First-principles data

Cd2Sr6O (space group P21/c)
functional: r2SCAN+rVV10
elongation of the equilibrium shape: 1.11
flatness of the equilibrium shape: 1.07
share of the equilibrium shape on its main form of face: 16 %
mean surface energy of the equilibrium shape: 0.539 J/m²
formation energy of a 5 nm particle: -0.626 eV per atom
sphericity of the equilibrium shape: 0.95

Zn6RhCa2(0001) surface (space group P-3m1), slab: large
functional: DFT (r2SCAN)
adsorption energy of H by r2SCAN: -0.30 eV
adsorption energy of CO by r2SCAN: -0.538 eV
adsorption energy of H less that of CO by r2SCAN: 0.24 eV